Simulation summary

PBEsol ΔSCF on r²SCAN+rVV10 geometries predicts that a surface Hf atom (bonded to 6 O and H; 1.9 Å below the adsorbate-free surface's top heavy atom) beside intact adsorbed SiH3Cl on hydroxylated monoclinic HfO₂ (1̄11) facet with 2.3 terminal OH and 2.3 μ-OH groups per nm² (coverage 0.76 × 10¹⁴ cm⁻²) (remark: its lab check passed, but had no case like this; partly dissociated, with a bond stretched by over 18%; at best metastable, as a reacted form is lower; less sure for a transition metal in a compound) has a XPS chemical shift of Hf 4f7/2 from the substrate component of 0.05 eV.